First-principles data

[DD-PBE0 on HSE06 geometries] diamond cubic Si, interstitial Si complexed with a substitutional Ge impurity, charge -1, spin 1/2, about Cs symmetry, nucleus: Si with 4 Si at 2.35 to 2.36 Å, 4.33 Å from the atom with the most spin, mean of 2 alike (remark: probably depends on the cell's size; sensitive to the k-mesh; the isotropic part lacks core polarization): isotropic ²⁹Si hyperfine coupling a = -81.8 MHz, axial ²⁹Si hyperfine coupling b (A∥ = a + 2b) = -1.73 MHz